Task: estimate the hybrid DFT (HSE06) result for the MgCoAs(0 1 0) surface in Pnma, #62 (9.8 Å thin film).
Answer: DOS near EF (about ±0.2 eV) 0.402 states/eV per atom

Task: estimate the PET-OMat-S (machine-learned potential) result for HfNb2AlC2 in P6_3/mmc, #194.
Answer: C44 144.6 GPa and Poisson's ratio νH in the Hill approximation 0.224

Q: What does DFT (PBEsol) give for Vac_{Mg}^{0} in Mg2In3MnS8 in R-3m, #166 (relative to the pure elements, supercell of 28 atoms)?
A: The E_f is 3.30 eV.

Task: estimate the DFT (r2SCAN) result for Ta_{W} in Ca2FeWO6 in R3, #146 (sublattice concentration 1/4).
Answer: DOS near EF (about ±0.4 eV) 0.141 states/eV per atom, spin polarisation near the Fermi level -99.91 %, total spin moment ms of the cell 17 μB and maximum site-projected spin moment 3.775 μB

Task: estimate the HSEsol result for Bi substituting for Cu in CuBC4N4 in P-43m (1 in 4) (remark: doubtful: the cell isn't fully relaxed).
Answer: theoretical widest DOS gap near the Fermi level EF 2.036 eV and theoretical E_gap (HOMO-LUMO) 1.932 eV

Q: What does DFT (PBEsol) give for a (101)-oriented slab of Sr2YCu3O6 (ca. 11 Å thick, in the ordered crystal's own setting, outermost Cu sites occupied by Zn)?
A: The ⟨dNN⟩ is 2.005 Å, the thickness between the outermost atoms is 9.874 Å and the substituent–host NN distance in the slab is 1.955 Å.

Q: What does SG4 give for the YAuO2(11-20) surface in R-3m, #166 (12.4 Å thin film)?
A: The valence band maximum below the vacuum level is 4.21 eV.

Q: What does DFT (r2SCAN) give for the BaAu2GeTe4(0 1 0) surface in I222, #23 (11.9 Å thin film)?
A: The theoretical smallest valence-to-conduction band gap at the same k-point is 0.884 eV.

Task: estimate the hybrid DFT (HSE06) result for Mn_{Si} (next to 2 Ge and 2 Sn) in ordered Sn0.375Ge0.375Si0.25 in Pmm2, #25 (sublattice concentration 1/8) (remark: doubtful: the moment doesn't fit the electron count, so bands are partly filled on this k-mesh).
Answer: theoretical E_gap (HOMO-LUMO) 0.000 eV, total spin moment ms of the cell 3.749 μB and maximum site-projected spin moment 4.165 μB

Task: estimate the r2SCAN+D3(BJ) result for a two-dimensional structure of TaSn2SSe5 in Cm, #8 (2 monolayers) (remark: doubtful).
Answer: WF 5.35 eV

Q: What does hybrid DFT (HSE06) give for the Sc5AuAl4(1 1 0) surface in P4/mmm, #123 (4.8 Å thin film)?
A: The theoretical Eg is 0.00 eV.

Task: estimate the DFT (r2SCAN) result for Fe substituting for Ni in NiZnGa in P42/mmc (25% Fe).
Answer: lattice parameter a 4.123 Å, c 5.200 Å, average nearest-neighbor distance at the 10-coordinate dopant site 2.457 Å and change in cell volume per atom 0.013 %

Task: estimate the DFT (PBEsol) result for LaAlSiO5 in C2/c, #15.
Answer: highest zone-center phonon frequency of the computed cell 934.0 1/cm

Q: What does WC give for Fe9AlGa2 in P-3m1?
A: The DOS near EF (about ±0.4 eV) is 0.701 states/eV per atom, the spin polarisation near the Fermi level is -20.13 % and the maximum site-projected spin moment is 2.311 μB.

Task: estimate the hybrid DFT (HSE06) result for the AgCuIn2Te4(1 0 0) surface in I-42m, #121 (12.6 Å thin film).
Answer: surface energy 0.64 J/m²

Task: estimate the DFT (r2SCAN) result for As_{Bi} in Pt5GaBi in P4/mmm, #123 (sublattice concentration 1/4).
Answer: substitutional energy -0.14 eV